DFT-HSE06 run on As4OsRu (P2/m, no. 10) finished: calculated E_gap = 1.09 eV